We ran ωB97M-V/SMD//B3LYP-D4 on the first transition state (TS1) along the pathway by which HF breaks the W–O bond of WO2(OH)-OWO2OH (a cluster representing WO3) in water (no further explicit waters, etchant at 1 mol/L, a path on which the metal first binds the new group; at this point: W-F forms and H transfer) and found that its Wiberg bond order between the central W and the leaving O is 0.62, its IAO partial charge of the central W is 2.12 e, its IAO-derived partial atomic charge on the O being displaced is -0.78 e and its forming-bond W–F Wiberg index is 0.21.
We ran ωB97M-V/SMD//B3LYP-D4 on the first intermediate along the pathway for aqueous W–O cleavage by H3PO4 in WO3 modeled as the WO2(OH)-OWO2OH cluster (4 further explicit waters, etchant at 1 mol/L, a path on which the metal first binds the new group; at this point: with the bond whole and a new group other than water on the metal) and found that its Wiberg bond order between the central W and the leaving O is 0.80, its IAO partial charge of the central W is 2.08 e and its IAO-derived partial atomic charge on the O being displaced is -0.81 e.